Simulation summary

r2SCAN predicts that cobalt at an interstitial site (Co_i) in monoclinic YAl3N4 (Cm) (an ordered alloy) has a dNN(Co–N) at q = +3 of 1.92 angstrom, a dNN(Co–N) at q = +2 of 1.95 angstrom, a dNN(Co–N) at q = +1 of 1.82 angstrom, a dNN(Co–N) at q = 0 of 1.83 angstrom and a dNN(Co–N) at q = -1 of 2.06 angstrom.
DD-RSH-CAM predicts that a substitutional cobalt impurity at the boron site (CoB) in h-BN has a dNN(Co–N) at q = +1 of 1.88 angstrom, a Co displacement from the ideal lattice site, charge state +1 of 1.13 angstrom, a dNN(Co–N) at q = 0 of 1.80 angstrom, a Co displacement from the ideal lattice site, charge state 0 of 0.99 angstrom, a dNN(Co–N) at q = -1 of 1.87 angstrom and a Co displacement from the ideal lattice site, charge state -1 of 1.12 angstrom.
r2SCAN predicts that Co on Al's site in ScAl7N8 (Cm) (an ordered alloy, on the 2a site with 4 N neighbours at a mean 1.91 Å) has a dNN(Co–N) at q = -2 of 2.00 angstrom and a Co displacement from the ideal lattice site, charge state -2 of 0.22 angstrom.